Formula & Space group & Method & Calculated electronic band gap [eV] \\
\hline
Ag2MnSiS4 & I-42m & r2SCAN meta-GGA & 1.6 \\